{"formula": "initially bare diamond(100), with symmetric dimers (2×1), then modified (added F: 4.0 per nm²)", "case": "recoil ejection of F from the surface, F knocked outward at 0° to the surface normal, no atom higher, 1 F-C bond to the substrate, 1.01 nm² supercell at 0 K", "xc": "PBEsol on r²SCAN geometries", "remark": "the same calculation in r2SCAN missed its lab check on differences between elements' cohesive energies", "unrelaxed removal energy of neutral F (all atoms fixed) [eV]": 5.70}